Computed values

compound & system & theory & remark & infrared intensity (per cell, field normal to the surface) [km/mol] \\
\hline
Si(001)-(2×1) surface terminated with hydrogen except at the reaction site & band of the Si-H stretch of SiH2 bonded to two Si (the higher in wavenumber of 2 such; one mode per cell) at the reacting site before the step Cl* + H* → HCl(g) (with one atom from each of two neighbouring top atoms that aren't dimerised (SiH-Cl and SiH-H); each site atom also has an outer H), 2.4 nm² cell & r2SCAN+rVV10 & not checked against measurements; this method's intensities are noisy on Si and Ge, and weak ones by twofold or more & 4.1 \\
α-cristobalite SiO₂(101) surface with 4.9 single silanol groups per nm² & band of the O-H stretch of OH bonded to Hf (one mode per cell) at the reacting site after the step O-HfCl3* + H2O → O-HfCl2(OH)* + HCl (earlier: HfCl4 binds at O-H and loses Cl as HCl), 1.6 nm² cell & PBEsol & not checked against measurements; the product may have lower forms & 24 \\